Calculated properties

crystal  case  functional  remark  soft-mode dielectric strength normalised to the sum over all polar phonons (E ∥ c)
anatase TiO2 with 2 Y for Ti and 2 F for O in 8 formula units  lowest arrangement found, stress-free, space group P-1, the ideal anatase cell's axes a ≤ b  LDA  the same calculation in r2SCAN+rVV10 missed its lab check; the anatase cell is partly reconstructed  0.21